Simulation summary

GGA-PBEsol predicts that helium at an interstitial site (Heᵢ) in TaNb₂B₄ (#71) has a He–host binding energy for a single guest atom of -5.49 eV, an excess volume of the cell with one added He atom over the pristine cell of 4.8 Å³ and a net cell magnetic moment change ΔM for one added He atom of 0.00 Bohr magnetons.

r²SCAN predicts that interstitial He in VMo2C2 (R-3m) has a He–host binding energy for a single guest atom of -4.44 eV, an excess volume of the cell with one added He atom over the pristine cell of 6.7 Å³ and a net cell magnetic moment change ΔM for one added He atom of 0.00 Bohr magnetons.

r²SCAN gives interstitial He in Ba4Nb14O23 (Cmmm) a He–host binding energy for a single guest atom of -1.25 eV, an excess volume of the cell with one added He atom over the pristine cell of 4.0 Å³ and a net cell magnetic moment change ΔM for one added He atom of 0.00 Bohr magnetons.

r²SCAN predicts that helium at an interstitial site (Heᵢ) in AuO (#12) (remark: in a cell of 12 atoms) has a He–host binding energy for a single guest atom of -0.57 eV and an excess volume of the cell with one added He atom over the pristine cell of 26.7 Å³.

r²SCAN predicts that helium at an interstitial site (Heᵢ) in Nb₂Mn₃Al (#194) has a He–host binding energy for a single guest atom of -3.27 eV, an excess volume of the cell with one added He atom over the pristine cell of 8.0 Å³ and a net cell magnetic moment change ΔM for one added He atom of 0.49 Bohr magnetons.

r²SCAN gives helium at an interstitial site (Heᵢ) in hexagonal Laves phase ZrAl₂ a He–host binding energy for a single guest atom of -3.23 eV, an excess volume of the cell with one added He atom over the pristine cell of 9.5 Å³ and a net cell magnetic moment change ΔM for one added He atom of 0.00 Bohr magnetons.

r²SCAN predicts that helium at an interstitial site (Heᵢ) in Hf₄CN₃ (#166) has a He–host binding energy for a single guest atom of -4.13 eV, an excess volume of the cell with one added He atom over the pristine cell of 5.4 Å³ and a net cell magnetic moment change ΔM for one added He atom of 0.00 Bohr magnetons.

r²SCAN gives interstitial He in Y3Ni2Ge3 (Cmcm) (remark: in a cell of 32 atoms) a He–host binding energy for a single guest atom of -1.29 eV and an excess volume of the cell with one added He atom over the pristine cell of 2.7 Å³.